Simulation summary

the aqueous cleavage of the Zn-O bond of Zn(OH)(H2O)2-OZn(OH)(H2O)2 (a cluster model of an oxide of In, Ga, Zn or Sn, such as IGZO or ITO) by acid hydrolysis with H3O⁺, 3 further explicit waters, etchant at 1 mol/L, hydrolysis by ωB97M-V/C-PCM//B3LYP-D4 (remark: this method missed its lab check; the change with temperature is unreliable; a structure keeps a stray imaginary mode; the metal has fewer neighbors than in many solids, so may react far more easily than its film; the metal may hold too few waters; ωB97M-V's barriers on metals are below measured ones; forms with a further bridge, which can be much lower, were left out) => log10 of the Eyring rate constant per bond (s⁻¹) at 80 °C and 1 M etchant 8.7, log10 of the Eyring rate constant per bond (s⁻¹) at 160 °C and 1 M etchant 9.5
dissociative ionization of gaseous CF3O into COF2 + F⁺ + 2 e⁻ by electron impact, parent molecule: trifluoromethoxy radical by r2SCAN-D4//ωB97X-D3(BJ) (remark: not checked against measurements) => thermodynamic threshold (T = 0 K) 18.75 eV
a-Ta2O5 (4.7 OH/nm²), H2O adsorbed on a full inhibitor layer of aniline (bound by aniline + OH* → C6H6N* + H2O; 3.9 per nm²), simulation cell cross-section 1.27 nm² by transition-state theory on rev-vdW-DF2//r2SCAN+rVV10 (remark: r2SCAN+rVV10 missed its lab check on layers' densities and losses; one patch of a glass that a learned potential made; the slab has a lower form) => Arrhenius E_a for molecular desorption at 250 °C 0.68 eV, base-10 logarithm of the rate constant for desorption of the intact molecule in s⁻¹ at 150 °C 8.0, base-10 logarithm of the rate constant for desorption of the intact molecule in s⁻¹ at 250 °C 9.6, base-10 logarithm of the rate constant for desorption of the intact molecule in s⁻¹ at 350 °C 10.6, base-10 logarithm of the rate constant for desorption of the intact molecule in s⁻¹ at 450 °C 11.3
dried amorphous SiO2, with strained, exposed Si and 1.4 free OH per nm², Hf atom (in HfI4; bonded to 4 I, and to O of the surface) of reacted HfI4 (inserted into a surface Si-O bond), coverage 0.69 per nm² by PBEsol ΔSCF on r2SCAN+rVV10 geometries (remark: not checked against measurements; one small patch, and a learned potential made the glass; the surface is metastable, as it has a lower form; other products may be lower; less sure for a transition metal in a compound) => ΔE_B(Hf 4f7/2) relative to Hf bound to 4 I in HfI4(g) -0.60 eV